1. zinc-blende SiC (3C, F-43m) with 3.12% Mg substitution on the Si sublattice (1.5×10²¹ dopants/cm³), periodically doped with neutral impurities, r2SCAN cell parameters from before doping, excluding SOC: HSE06 on r2SCAN geometries (remark: not checked against measurements; the valence band edge is ill-defined) calculated E − E_VBM of the second-lowest minority-spin impurity band in the gap, band average 0.93 eV, calculated second-lowest minority-spin in-gap impurity band bottom relative to the VBM 0.83 eV, calculated E_top − E_VBM of the second-lowest minority-spin impurity band in the gap 0.98 eV, filled fraction of the second-lowest in-gap impurity band (minority spin) 0.0 %, Mg share of the second-lowest minority-spin impurity band in the gap 6 %, proportion of the second-lowest in-gap impurity band localised on the neighbours of Mg (minority spin) 45 %
2. a shorted capacitor of wurtzite Al0.67Sc0.33N (0001) between Ti-ended TiN(111) electrodes, 8 cation planes thick, ordered alloy with zigzag chains of the rarer cation, rock-salt TiN strained to fit the film, abrupt single-domain model, with 1/3 N removed and 1/3 O added for each outermost cation at its top interface, polarized away from the top interface: RPBE on r2SCAN+rVV10 geometries (remark: not checked against measurements; the electrode is strained by up to 5.6%) internal electric field along the film normal (positive along the polarization) 7.5 MV/cm
3. an extra S atom in amorphous Ti35Al15N50, in one cell, at the most stable site, with nearby atoms Al 2.33, Ti 2.46, Ti 2.50, Ti 2.55, Ti 2.57, Ti 2.69 Å away: r²SCAN (remark: a most stable site has a host atom moved to another place, and a lower one may have been missed; a learned potential made the glass) S vib. freq. (lowest of 3, fixed host) 265 1/cm, vibrational wavenumber of S in the frozen host (intermediate of three modes) 323 1/cm, S vib. freq. (highest of 3, fixed host) 328 1/cm
4. amorphous multicomponent oxide with In, Ga and Zn cations in a mole ratio of 1:4:1, O atom (bonded to 3 Ga; 3.65 Å from the defect) at an O vacancy (charge +2; the missing O was bonded to 2 Ga and 1 Zn; nearest metals Ga at 1.6 Å, Ga at 2.4 Å, Zn at 2.7 Å, Ga at 3.0 Å and Ga at 3.5 Å): HSE06 on r2SCAN geometries (remark: such values missed their lab check; a learned potential made the glass; includes a lasting rearrangement of the glass) C_Q(¹⁷O) 5.76 MHz